diamond cubic Si, selenium substitutional adjacent to interstitial hydrogen, total magnetic moment 0 μB for q = +1 and 1 μB for q = 0
functional: DD-r2SCAN + one-dimensional multiphonon theory with HSE06 coupling
remark: depends on the cell's size; from an extrapolated curve; near or past the s-wave limit, so it only shows fast capture; such values missed their lab check badly, and real capture can be far faster
σn (direct multiphonon, 300 K, q = +1): 1.5e-13 cm²